Computed values

a mean-field microkinetic model on optB88-vdW//rev-vdW-DF2 (worse than guessing on published processes) run on thermal ALD of Co on Co(0001) using sequential pulses of Co(acac)2, O2 and CH3OH, doses: 10 Pa for 2 s then 100 Pa for 10 s then 100 Pa for 10 s, with 5 s purges, acac: acetylacetonate (remark: this model missed its lab check; the model has no sink for the precursor's carbon, so any that stays limits growth; saturation is unsure, as dense layers rebuild the surface; self-limited growth) finished: net Co GPC at 200 °C = 2.3 atoms/nm², net Co GPC at 300 °C = 1.9 atoms/nm², net Co GPC at 400 °C = 1.1 atoms/nm²
a mean-field microkinetic model on r2SCAN+rVV10//rev-vdW-DF2 (worse than guessing on published processes) run on thermal ALD of CoSi2 on Co/Si-terminated CoSi2(110) from Co(acac)3, then SiH4, then H2, doses: 10 Pa for 2 s then 100 Pa for 10 s then 100 Pa for 10 s, with 5 s purges, acac: acetylacetonate (remark: this model missed its lab check; the model has no sink for the precursor's carbon, so any that stays limits growth; saturation is unsure, as dense layers rebuild the surface; no growth of CoSi2, with solid SiO2 favoured; that may be false, as this functional puts deposition too far uphill) finished: net Co GPC at 100 °C = 0.00 atoms/nm², net Si GPC at 100 °C = 0.00 atoms/nm², net Co GPC at 200 °C = 0.00 atoms/nm², net Si GPC at 200 °C = 0.00 atoms/nm², net Co GPC at 400 °C = 0.00 atoms/nm², net Si GPC at 400 °C = 0.00 atoms/nm²